Ge2SiAs (R-3m) by r2SCAN+D4 => lattice thermal conductivity along the most conductive direction at 300 K (BTE, r2SCAN) 37.29 W m-1 K-1
MgAgP (P-43m) by r²SCAN => incompressibility 81 GPa
titanium tungsten oxide (Ti<sub>2</sub>WO<sub>6</sub>) (#162) by r2SCAN+U => atomic volume 10.7 Å3/atom
ordered Co<sub>2</sub>Sn<sub>3</sub>Te<sub>1.5</sub>S<sub>1.5</sub> (#148), (10-11) slab, no spin by r²SCAN => E<sub>vac</sub> − E<sub>F</sub> 4.40 eV
thallium gold sulfide (TlAuS) (#63), (101) slab by r²SCAN => specific surface energy 0.22 J m⁻²
La5Mo2O12 (C2) by r2SCAN+U (remark: without scattering by spins) => r2SCAN+U phonon thermal conductivity in the a direction at 300 K from Boltzmann transport theory 3.87 W m-1 K-1, lattice contribution to the thermal conductivity along b at 300 K (Peierls–Boltzmann equation, r2SCAN with a Hubbard U correction) 4.60 W m-1 K-1, c-axis lattice thermal conductivity at 300 K from the Boltzmann transport equation with r2SCAN+U 3.92 W m-1 K-1, phonon thermal conductivity κ<sub>ph</sub> in the direction where it is highest, from the Boltzmann equation with r2SCAN+U at 300 K 4.88 W m-1 K-1, average lattice thermal conductivity of the isotopically pure crystal at 300 K (BTE, r2SCAN+U) 4.23 W m-1 K-1
KSrCu2Sb2 (P-3m1) by r2SCAN+rVV10 => net spin moment 0.00 μB/atom
ytterbium iron nickel antimonide (YbFe<sub>3</sub>NiSb<sub>12</sub>) (#148) by r²SCAN => calculated density 7.24 g/cm3, decomposition energy ΔE<sub>d</sub> (compound minus competing phases) 269 meV per atom, cohesion energy 2.91 eV per atom, Fermi-level density of states 0.47 per eV per atom